Computed values

La2Pt3PdSn2(11-20) surface [P3m1], thickness t = 11.5 Å; AM05; average DOS within approximately ±0.2 eV of the Fermi level: 0.695 states/eV per atom
CaY2Te3 [Immm]; PET-MAD-S 1.6 (machine-learned potential); enthalpy of formation: -1.6 eV atom⁻¹
BaGeN2 [I-42d]; HSE06 hybrid DFT; photon energy at which the absorption coefficient reaches 10 μm⁻¹: 4.404 eV; R at 589 nm: 16.05 %; refractive index at 589 nm: 2.337; extinction coefficient at 589 nm: 0.000; refractive index at 193 nm: 2.764; extinction coefficient at 193 nm: 1.188
Nb5VCr2 [C2]; PET-OMat-S (machine-learned potential); VRH shear modulus G: 23.94 GPa; VRH-averaged elastic modulus E: 68.81 GPa; frequency of the highest optical mode at Γ in the computed cell: 258.6 cm⁻¹; enthalpy of mixing ΔH_mix from the Immm end members V3Cr and Nb3Cr: 20.92 meV atom⁻¹; polycrystalline Poisson's ratio ν (Hill average): 0.437; polycrystalline longitudinal elastic wave velocity vl: 5.172 km/s
MgTiNb2O8 [C2], tantalum at the niobium position (TaNb) (8-fold site), 1 out of 4; PBE0; calculated largest gap near EF: 5.094 eV; calculated highest occupied to lowest unoccupied eigenvalue gap: 5.094 eV
Li2SrSnSe4 [I-42m]; r2SCAN meta-GGA; calculated band gap Eg: 2.1 eV
Cs2Cd2SPo2(010) surface [C2/m], thickness t = 9.4 Å; HSE06 hybrid DFT; calculated band gap Eg: 2.2 eV
Sr3Ag2Zn2P4 [P-3m1], selenium at the phosphorus position (SeP) (4-fold site), 1 out of 16; vdW-DF2; substitution energy: -0.6 eV
VCu2 [I4/mmm], (101) surface, 9.8 Å film; r2SCAN meta-GGA; average DOS within approximately ±0.2 eV of the Fermi level: 0.903 states/eV per atom
Mo4GaGeC2(11-20) surface [P-6m2], thickness t = 6.2 Å; r²SCAN+SOC (remark: doubtful: it includes the strain energy of another functional's geometry); surface energy σ: 2.2 J/m2
Ta4FePt [P4/mcc], neutral Pt vacancy, 24-atom cell; rev-vdW-DF2; average DOS within approximately ±0.4 eV of the Fermi level: 1.012 states/eV per atom
InAuZrTe3 [Cmcm]; SG4 (remark: doubtful: it includes the strain energy of another functional's geometry); enthalpy of formation: -0.5 eV atom⁻¹
Cs2SnBrI3(100) surface [Immm], thickness t = 14.4 Å; AM05 (remark: doubtful: it includes the strain energy of another functional's geometry); surface energy σ: 0.1 J/m2
CoNi3(11-20) surface [P-6m2], thickness t = 6.1 Å; DFT (PBEsol); surface energy σ: 2.8 J/m2
MgRhGa [P31m], cadmium at the magnesium position (CdMg), 1 out of 9; r2SCAN meta-GGA; cell parameter a: 6.424 Å; unit-cell parameter c: 4.065 Å; mean dopant-site bond length (CN = 15): 3.073 Å; ΔV_atom/V_atom: 0.206 %
BaCa2Ag3O6 [C2/m]; DFT (PBEsol); V/N: 14 Å³ per atom
In2AlGa3N2As4 [P1]; DFT (PBEsol); V/N: 20 Å³ per atom
BaAu2GaSi [P4/nmm]; r²SCAN-L (remark: doubtful: it includes the strain energy of another functional's geometry); enthalpy of formation: -0.5 eV atom⁻¹
AgCu3(110) surface [P4/mmm], thickness t = 7.6 Å; HSE06 hybrid DFT (remark: doubtful); work function φ: 4.3 eV
Mg3ZnO4(100) surface [P4/nmm], thickness t = 6.0 Å; DFT (PBEsol); surface energy σ: 2.1 J/m2
Pt2NiCu3 [C2/m]; DFT (PBEsol) (remark: without LO-TO splitting); highest-frequency Γ mode without LO–TO splitting: 261 cm⁻¹
stannite-type Cu2HgGeS4, phosphorus at the mercury position (PHg), 1 out of 4; HSE06 hybrid DFT (remark: doubtful: the run may have ended in a false, metastable or unconverged electronic or spin state); substitution energy: 2.3 eV
Zr3TaS8 [R-3m], sheet, 3 layers; DFT (PBEsol); average DOS within approximately ±0.2 eV of the Fermi level: 0.341 states/eV per atom
La2Zn2In3 [P21/m], neutral In vacancy (6-fold site), 28-atom cell; HSE06 hybrid DFT; average DOS within approximately ±0.4 eV of the Fermi level: 0.376 states/eV per atom